At the DD-PBE0 on HSE06 geometries level, Pb(Hf) in baddeleyite-type HfO2 (charge -1, spin 1/2, about C1 symmetry, nucleus: Hf with 7 O at 1.99 to 2.25 Å, 3.93 Å from the atom with the most spin) (remark: this charge is never the stable one; the isotropic part lacks core polarization) shows an isotropic ¹⁷⁷Hf hyperfine coupling a of 6.18 MHz and an axial ¹⁷⁷Hf hyperfine coupling b (A∥ = a + 2b) of 0.86 MHz.
According to hybrid DFT (HSE06), Ta on Hf's site in HfZrO4 (Pc) (polar orthorhombic phase, Hf and Zr in alternate (001) planes, charge -1, spin 1, about C1 symmetry, nucleus: Hf with 7 O at 2.05 to 2.22 Å, 3.48 Å from the atom with the most spin) (remark: hardly checked against measurements for such a metal; the isotropic part lacks core polarization) has an isotropic ¹⁷⁷Hf hyperfine coupling a of 9.09 MHz and an axial ¹⁷⁷Hf hyperfine coupling b (A∥ = a + 2b) of -0.27 MHz.